Computed values

Ge3Te4 (space group P1, triclinic) by r2SCAN → enthalpy of formation 0.02 eV per atom